First-principles data

EAM (force field) predicts that a TiTaW(112̄0) slab in P3m1 (6.8 Å slab) has a surface energy per unit area of 1.91 J m⁻².
MS-PBEl gives a BaYAg₂(110) slab in P4/mmm (10.6 Å slab) (remark: doubtful: it includes the strain energy of another functional's geometry) a surface energy per unit area of 0.60 J m⁻².